Ba4Bi3 [I-43d], (310) surface by r2SCAN meta-GGA => surface energy σ 0.46 J/m^2
(221) L12 Pt$_{3}$Zr surface by r2SCAN meta-GGA => surface energy σ 2.15 J/m^2
(310) InZnAgTe$_{3}$ surface [C222$_{1}$] by r2SCAN meta-GGA => surface energy σ 0.29 J/m^2
KMnPO4·H2O [Pmn21], (010) surface by r²SCAN+U+rVV10 => surface energy σ 0.55 J/m^2
Cu$_{2}$GeTe$_{3}$ (copper germanium telluride) [Imm2], (112) surface by r²SCAN+rVV10 => surface energy σ 0.52 J/m^2
(10$\bar{1}$0) TiZr$_{2}$N surface [P6$_{3}$/mmc] by r2SCAN meta-GGA => surface energy σ 1.66 J/m^2
(112) tetragonal diiron boride surface by r2SCAN meta-GGA => surface energy σ 2.63 J/m^2
InSn4Bi [C2/m], (310) surface by RPBE (remark: perhaps lowered by a distortion) => surface energy σ 0.17 J/m^2